{"formula": "Ru(CH2CHCHCH2)(PhEt) adsorbed on Ru(0001) precovered with 7.5 CO per nm²", "case": "1.59 nm² cell, PhEt: ethylbenzene", "xc": "RPBE//rev-vdW-DF2", "remark": "the same calculation in rev-vdW-DF2 missed its lab check on clean surfaces; an adsorbate's ring lies on the surface, and has nearly left its metal; an adsorbed state may be short-lived; a bond is so stretched that an adsorbate may be little more than its pieces", "shift in adsorption energy vs. the clean surface (positive if weaker) [eV]": 3.80}
{"formula": "adsorbed SiH2I2 on NiSi(111) (mixed Ni/Si termination, CO precoverage 8.6 nm⁻²)", "case": "1.16 nm² cell", "xc": "rev-vdW-DF2", "remark": "this method missed its lab check on clean surfaces; the surface itself rearranges; it may split as it lands; an adsorbed state may be short-lived; the clean surface was searched harder than the layer; it binds differently on the clean surface", "shift in adsorption energy vs. the clean surface (positive if weaker) [eV]": 0.24}
{"formula": "CH3CH2OH on Mo(110) precovered with 1.7 ethylbenzene molecules per nm²", "case": "1.75 nm² cell, PhEt: ethylbenzene", "xc": "optB88-vdW//rev-vdW-DF2", "remark": "the same calculation in rev-vdW-DF2 missed its lab check on clean surfaces; the search may have missed a lower arrangement of the layer; the clean surface's cell may differ in width", "shift in adsorption energy vs. the clean surface (positive if weaker) [eV]": 0.15}
{"formula": "CH3OH adsorbed on the Rh(111) surface with 1.9 preadsorbed Cp ligands per nm²", "case": "1.57 nm² cell", "xc": "RPBE//rev-vdW-DF2", "remark": "the same calculation in rev-vdW-DF2 missed its lab check on clean surfaces; the clean surface's cell may differ in width; it binds differently on the clean surface", "shift in adsorption energy vs. the clean surface (positive if weaker) [eV]": 0.03}
{"formula": "Co(tmeda) adsorbed on Al/Co-terminated CoAl(110) precovered with 5.5 AlCl per nm²", "case": "0.91 nm² cell, tmeda: tetramethylethylenediamine", "xc": "RPBE//rev-vdW-DF2", "remark": "the same calculation in rev-vdW-DF2 missed its lab check on clean surfaces; an adsorbed state may be short-lived; may include the slab's own magnetism; it binds differently on the clean surface", "shift in adsorption energy vs. the clean surface (positive if weaker) [eV]": 0.98}
{"formula": "SiHI2 adsorbed on Si-terminated TaSi2(10-12) precovered with 3.9 N(CH3)2 per nm²", "case": "1.53 nm² cell", "xc": "RPBE//rev-vdW-DF2", "remark": "the same calculation in rev-vdW-DF2 missed its lab check on clean surfaces; the layer rearranges into a higher form than its reference, and a lower one may exist; an adsorbed state may be short-lived", "shift in adsorption energy vs. the clean surface (positive if weaker) [eV]": 1.95}